DFT results

| Crystal | Space group | System | Method | Remark | Result |
|---|---|---|---|---|---|
| Ge-Si oxidation reaction of Ge(SiH3)(OH)F-SiH3 (a molecular model of SiGe) with aqueous peroxyacetic acid | - | 3 additional explicit waters, etchant concentration 1 mol L⁻¹, via a stepwise oxidation mechanism, not the lowest route located | ωB97M-V/C-PCM//B3LYP-D4 | this method missed its lab check; ωB97M-V's barriers for Ge and SiGe are far above those from measured etch rates | ΔG‡ at 25 °C (maximum rise in G from the reactants or any prior minimum) 80.6 kJ mol⁻¹ |
| pristine (010) facet of β-phase Ga2O3 | - | Si atom (in Cl4Si2; bonded to 2 Cl and Si, and to O of the surface; Si-Cl 2.05 to 2.09 Å, Si-Si 2.36 Å, Si-surface O 1.64 Å) of reacted Si2Cl6 (split into Cl4Si2 (on O) and 2 × Cl (on Ga)), adsorbate coverage of 0.73 per nm² | HSE06 ΔSCF on r2SCAN+rVV10 geometries | its lab check passed, but had no case like this; the surface is metastable, as it has a lower form; other products may be lower | Si 2p3/2 core ionization energy (relative to the vacuum level of the surface with no adsorbate, calibrated using one experimental peak) 107.84 eV |
| Si at the Σ3 (112)[1-10] coherent twin boundary in bcc W | - | 1.36 at/nm² of solute | PBEsol | the same calculation in r2SCAN missed its lab check | most negative segregation energy among the sites, from the most stable site in bulk W (negative = attractive) -0.34 eV |
| a-SiO2 (4.1 OH/nm²) | - | reaction O-H* + O-Nb(NtBu)(NEt2)2* → (O)2Nb(NtBu)(NEt2)* + HNEt2 (later ligand exchange; following O-H* + Nb(NtBu)(NEt2)3 → O-Nb(NtBu)(NEt2)2* + HNEt2; the grafted Nb is bonded to one O of the surface), in-plane supercell area of 1.45 nm² | r2SCAN+rVV10 | one patch of a glass that a learned potential made; so low a frequency is only rough | lower bound on the imaginary barrier frequency ω‡ 68 cm-1 |
| pristine Al(111) slab | - | band of the Si-Al stretch of Al bonded to two Al, C, N and Si (one mode per cell) at the reacting site after the step SiMe3* → SiMe2* + Me* (earlier: SiMe3(NMe2) dissociates at its bond to NMe2), in-plane cell area of 1.1 nm² | PBEsol | such values missed their lab check in r2SCAN+rVV10; the product may have lower forms | harmonic wavenumber 361 cm-1 |
| slab of Ge(111) whose top-layer atoms are each capped with one H | - | etch step (*Ge)GeH3 + HF(g) + H2O(g) → *GeH + GeH3F(g) + H2O(g) (HF breaking the last Ge-Ge back bond, with H2O as the proton's relay), simulation cell of 1.25 nm² | rev-vdW-DF2//r2SCAN+rVV10 | not checked against measurements | E(slab with both reactants co-adsorbed) − E(slab) − ΣE(isolated molecules) -0.68 eV; overall reaction energy (isolated reactants to isolated products) 0.14 eV; energy of reaction from infinitely separated reactants to surface-bound products prior to desorption -0.32 eV; total desorption energy of the two gaseous products 0.46 eV |
| HfO4Zr | Pc | Si–W defect pair (Si_{Hf}–W_{Hf}), polar orthorhombic phase, alternating Hf/Zr (001) layers, charge state +2 | r2SCAN | such values missed their lab check | O 1s binding energy shift relative to defect-free bulk in the initial-state approximation (single atom 4.2 Å from the defect centre) 0.16 eV |
| gas-phase ligand exchange PtH(CH3)2Cp + SiH4 → PtH2(CH3)Cp + SiH3CH3 | - | - | ωB97M-V//ωB97X-D3(BJ) | not checked against measurements | activation enthalpy at 298 K relative to the separated reactants on the singlet surface 188.2 kJ mol⁻¹ |
| Ir(cyclo[CCHCHCHCH])(C2H4)2* on the Ir(100) surface | - | - | optB88-vdW//rev-vdW-DF2 | the same calculation in rev-vdW-DF2 missed its lab check; an adsorbate's ring lies on the surface, and has nearly left its metal | formation energy with Ir(s), CH4(g) and H2(g) as reference states 6.49 eV |
| the reaction Ru(dmbd)(CO)3* → Ru(CH3C(CH)C(CH2)CH3)(CO)3* + H* on Ru(0001) precovered with 7.5 NH per nm² | - | 1.59 nm² cell, dmbd: 2,3-dimethylbutadiene | harmonic transition-state theory on optB88-vdW//rev-vdW-DF2 | the same calculation in rev-vdW-DF2 missed its lab check on clean surfaces' barriers; the layer has a lower arrangement that the search missed; may be too fast, as any rise to the separated fragments isn't counted | log₁₀ of the reaction probability per gas-surface collision at 300 °C, without blocking by the layer 0.0 |
| zircon-type O4SiZr | - | Al–H defect pair (Al_{Si}–H_{i}), charge +1, spin 1/2, about C1 symmetry, nucleus: O with 1 Si at 1.63 Å and 2 Zr at 2.12 to 2.33 Å, 2.85 Å from the atom with the most spin | r2SCAN on HSE06 geometries | the sign means little, as η is near 1 | ¹⁷O C_Q 2.55 MHz |
| B2Zr | P6/mmm | Pd substituting for Zr | PBEsol on r2SCAN geometries | not checked against measurements; may not be converged with the cell's size | defect formation energy of dissolved Pd, chemical potentials fixed by bulk Pd and bulk Zr 5.09 eV |
| amorphous In-Ga-Zn oxide (In:Ga:Zn = 4:1:1) | - | In atom (neighbours O at 2.04, 2.06, 2.11, 2.22 and 2.23 Å; nearest metal Ga at 3.09 Å; 3.73 Å from the defect) at an O vacancy with one H 2.9 Å away (charge 0; as H on metal; the missing O was bonded to 3 In and 1 Zn; the metals nearest to the vacant site are In at 2.1 Å, In at 2.2 Å, Zn at 2.3 Å, In at 2.3 Å and In at 3.6 Å) | LAK on r2SCAN geometries | a learned potential made the glass; it may ionize in a larger cell; this form is never the stable one in HSE06 | site-projected s spin magnetisation (PAW sphere) 0.007 electrons; on-site p spin magnetisation within the PAW radius 0.005 electrons; atomic d spin population ρ_d within the PAW radius 0.001 electrons |
| antipolar orthorhombic (Pbca) HfO2 with Ba on 6.25% of the cation sites and compensating vacancies on 3.12% of the O sites | - | clamped to the polar phase's (111) plane at -2% biaxial strain, in its own lowest orientation, one quasi-random Hf30Ba2O62 cell | r2SCAN+rVV10 | not checked against measurements | shortest cell edge in the pseudocubic setting 4.957 Å; pseudocubic lattice parameter b_pc, with a_pc ≤ b_pc ≤ c_pc 5.085 Å; maximum pseudocubic lattice parameter 5.241 Å |
| Si(100)-(2×1), with one H on each dimer atom | - | band of the Mo-O stretch of O bonded to Mo (one mode per cell) at the reacting site after the step Si-H* + MoOCl4 → Si-MoOCl3* + HCl, 1.2 nm² cell | r2SCAN+rVV10 | the product may have lower forms | average length of the stretching bonds 1.666 Å; k_∥ (Cartesian, interatomic, along the bond) 51.8 eV/Å² |
| NV | P-6m2 | Nb dissolved, chemical-potential range limited by precipitation of the pure elements or by vacancies forming spontaneously, without other compounds as competing phases | r2SCAN | not checked against measurements | equilibrium interstitial diffusion activation energy Q in the V-rich limit, measured from its lowest-energy site 12.25 eV; equilibrium interstitial diffusion activation energy Q in the N-rich limit, measured from its lowest-energy site 14.96 eV |